Relaxed structures from a DFT study of the reaction Ru(cymene)(chd)* → Ru(chd)* + cymene* on Ru(10-15) precovered with 0.6 cymene per nm²

They can include metastable forms and reference structures, such as a clean host or a free molecule. Learned potentials proposed many of the starting structures, and made any amorphous part.

A slab (C10H14Ru100), relaxed in rev-vdW-DF2 with the first 50 atoms held:
124
Lattice="14.2115 0 0 -6.4626 11.9131 0 0 0 25" pbc="T T F"
Ru 7.378 0.919 6
Ru 6.086 3.301 6
Ru 4.793 5.684 6
Ru 3.501 8.067 6
Ru 2.208 10.449 6
Ru 0.273 0.148 6.134
Ru -1.02 2.53 6.134
Ru -2.312 4.913 6.134
Ru -3.605 7.296 6.134
Ru -4.897 9.678 6.134
Ru 4.793 1.058 6.803
Ru 3.501 3.441 6.803
Ru 2.208 5.824 6.803
Ru 0.916 8.206 6.803
Ru -0.377 10.589 6.803
Ru 11.899 0.287 6.937
Ru 10.607 2.67 6.937
Ru 9.314 5.053 6.937
Ru 8.022 7.435 6.937
Ru 6.729 9.818 6.937
Ru 2.208 1.198 7.607
Ru 0.916 3.581 7.607
Ru -0.377 5.963 7.607
Ru -1.669 8.346 7.607
Ru -2.962 10.729 7.607
Ru 9.314 0.427 7.741
Ru 8.022 2.81 7.741
Ru 6.729 5.192 7.741
Ru 5.437 7.575 7.741
Ru 4.144 9.957 7.741
Ru -0.377 1.338 8.411
Ru -1.669 3.72 8.411
Ru -2.962 6.103 8.411
Ru -4.254 8.485 8.411
Ru -5.547 10.868 8.411
Ru 6.729 0.567 8.544
Ru 5.437 2.949 8.544
Ru 4.144 5.332 8.544
Ru 2.852 7.714 8.544
Ru 1.559 10.097 8.544
Ru 11.25 1.477 9.214
Ru 9.957 3.86 9.214
Ru 8.665 6.242 9.214
Ru 7.372 8.625 9.214
Ru 6.08 11.008 9.214
Ru 4.144 0.706 9.348
Ru 2.852 3.089 9.348
Ru 1.559 5.471 9.348
Ru 0.267 7.854 9.348
Ru -1.026 10.237 9.348
Ru 8.671 1.621 10.007
Ru 7.377 4.006 10.008
Ru 6.091 6.389 10.013
Ru 4.799 8.77 10.013
Ru 3.502 11.149 10.009
Ru 1.569 0.852 10.121
Ru 0.277 3.23 10.119
Ru -1.017 5.616 10.118
Ru -2.307 7.996 10.121
Ru -3.597 10.383 10.108
Ru 6.077 1.758 10.798
Ru 4.788 4.139 10.796
Ru 3.491 6.522 10.797
Ru 2.201 8.907 10.796
Ru 0.908 11.287 10.798
Ru 9.289 8.13 10.934
Ru 8.002 10.502 10.933
Ru 13.168 0.984 10.952
Ru 11.892 3.368 10.954
Ru 10.589 5.736 10.952
Ru 2.185 4.266 11.648
Ru 0.89 6.655 11.648
Ru 10.591 1.107 11.71
Ru 3.476 1.883 11.652
Ru 9.288 3.509 11.71
Ru 8.003 5.88 11.739
Ru -0.404 9.036 11.652
Ru 5.415 10.649 11.739
Ru -1.69 11.419 11.651
Ru 6.706 8.263 11.753
Ru 0.891 1.999 12.328
Ru -0.368 4.428 12.313
Ru -1.719 6.809 12.329
Ru -3.004 9.172 12.328
Ru -4.292 11.546 12.327
Ru 7.975 1.244 12.474
Ru 6.673 3.629 12.47
Ru 5.383 6.006 12.473
Ru 4.09 8.389 12.473
Ru 2.801 10.768 12.47
Ru 9.99 7.006 13.083
Ru 8.708 9.35 13.088
Ru 7.442 11.703 13.082
Ru 5.48 1.437 13.238
Ru 12.591 2.193 13.157
Ru 4.188 3.815 13.234
Ru 11.291 4.594 13.157
Ru 2.903 6.199 13.236
Ru 1.605 8.578 13.234
Ru 0.316 10.957 13.238
H 8.96 1.794 14.271
C 11.827 1.938 15.237
C 10.607 2.684 15.245
C 10.672 4.112 15.241
H 1.105 4.17 15.166
H 0.267 5.749 15.154
C -1.113 2.614 15.281
C -1.056 4.036 15.284
C -2.267 4.787 15.274
C 9.281 1.979 15.352
H 7.946 3.722 15.368
H 3.518 11.811 15.42
H 11.799 0.877 15.481
H 9.779 4.683 15.492
H -0.215 2.061 15.565
C 0.245 4.728 15.566
H -2.222 5.841 15.555
H 8.35 0.159 16.044
C 9.359 0.597 16.001
H 7.244 2.237 16.016
C 8.171 2.828 15.971
H 0.372 4.805 16.661
H 9.754 0.657 17.028
H 8.43 3.144 16.994
